hydroxylated m-ZrO₂(1̄11) at a bridging OH coverage of 4.5 nm⁻², surface Zr atom (bonded to 6 O, and to N of the adsorbate; 1.5 Å below the adsorbate-free surface's top heavy atom) beside intact adsorbed SiH2(NEt2)2, surface coverage 0.75 nm⁻² by HSE06 ΔSCF on r2SCAN+rVV10 geometries (remark: its lab check passed, but had no case like this; its calibration, in a metal, may not carry over; a bond of the surface opens; less sure for a transition metal in a compound) => E_B(Zr 3d5/2) (adsorbate-free surface E_vac = 0, calibrated to one experimental line) 185.93 eV